First-principles data

Within r²SCAN, LaLuF6 (space group P-6) is found to have a density of 6.12 g/cm³, an energy above competing phases of 56 meV/atom and a cohesive energy of 6.09 eV/atom.

Within r²SCAN, Tc2YSi2 (space group I4/mmm) is found to have a density of 6.63 g/cm³, a cohesive energy of 5.85 eV/atom and a states at Fermi level of 0.879 per eV per atom.

Within r²SCAN, TcW4 (space group I4/m) is found to have a density of 17.74 g/cm³, an energy above competing phases of 29 meV/atom, a cohesive energy of 7.60 eV/atom and a states at Fermi level of 0.66 per eV per atom.

In2TeSe (space group R-3m) was studied in r²SCAN, where its density equals 6.54 g/cm³, its energy above competing phases equals 126 meV/atom, its cohesive energy equals 2.85 eV/atom and its states at Fermi level equals 0.47 per eV per atom.